Computed values

Nb in Im-3m, Cr migration by the vacancy mechanism, path: the lowest for long-range travel, on Nb's site, paired with a vacancy of Nb; RPBE (remark: an unconfirmed saddle; the same calculation in PBEsol missed its lab check); migration volume (positive if pressure raises the barrier) 4.3 Å³; slope of the migration barrier with tensile biaxial strain in the (110) plane (minimum over orientations) -78 meV/%; slope of the migration barrier with tensile biaxial strain in the (110) plane (maximum over orientations) 33 meV/%; slope of the migration barrier with tensile strain under uniaxial stress along [100] -13 meV/%